DFT results

ScNi3Al9 in R32
functional: r2SCAN meta-GGA
L* (CIELAB colour): 77
CIE a*: 1
CIELAB b*: -3
chroma (C*ab): 3

Sc2PtCu in Fm-3m
functional: r2SCAN meta-GGA
L* (CIELAB colour): 67
CIE a*: 5
CIELAB b*: 19
chroma (C*ab): 19

LaMg4 in Immm
functional: r2SCAN meta-GGA
L* (CIELAB colour): 88
CIE a*: 1
CIELAB b*: 1
chroma (C*ab): 2

Ni2Pt2SnSi in P4mm
functional: r2SCAN meta-GGA
L* (CIELAB colour): 77
CIE a*: 2
CIELAB b*: 6
chroma (C*ab): 6

TiFe6Ge6 in P6/mmm
functional: r2SCAN meta-GGA
L* (CIELAB colour): 78
CIE a*: 0.00
CIELAB b*: 5
chroma (C*ab): 5

ε-Cu3Sn in Cmcm
functional: r2SCAN meta-GGA
L* (CIELAB colour): 79
CIE a*: -3
CIELAB b*: -5
chroma (C*ab): 6

ScTi2N in Cmmm
functional: r2SCAN meta-GGA
L* (CIELAB colour): 78
CIE a*: 0.00
CIELAB b*: 12
chroma (C*ab): 12

Ni7Ir in Fm-3m
functional: r2SCAN meta-GGA
L* (CIELAB colour): 87
CIE a*: 0.00
CIELAB b*: -2
chroma (C*ab): 2

CaPtIn6 in P4/mmm
functional: r2SCAN meta-GGA
L* (CIELAB colour): 84
CIE a*: 0.00
CIELAB b*: -2
chroma (C*ab): 2

Cu5Ag2 in C2/m
functional: r2SCAN meta-GGA
L* (CIELAB colour): 86
CIE a*: 2
CIELAB b*: 9
chroma (C*ab): 9

Sr5CaBi4 in C2/m
functional: r²SCAN+rVV10
L* (CIELAB colour): 68
CIE a*: -1
CIELAB b*: -2
chroma (C*ab): 2

Y6Bi2SbTe3 in C2/m
functional: r²SCAN+rVV10
L* (CIELAB colour): 63
CIE a*: -2
CIELAB b*: -4
chroma (C*ab): 5

Ti4InC2Te in P-6m2
functional: r2SCAN meta-GGA
L* (CIELAB colour): 74
CIE a*: 4
CIELAB b*: 3
chroma (C*ab): 5

TlBa4Bi3O12 in C2/m
functional: r2SCAN meta-GGA
L* (CIELAB colour): 42
CIE a*: 1
CIELAB b*: -8
chroma (C*ab): 8

SrCaPd2In4 in Amm2
functional: r2SCAN meta-GGA
L* (CIELAB colour): 77
CIE a*: -1
CIELAB b*: -1
chroma (C*ab): 2

Sr5Ga2 in Ibam
functional: r2SCAN meta-GGA
L* (CIELAB colour): 81
CIE a*: -3
CIELAB b*: 4
chroma (C*ab): 5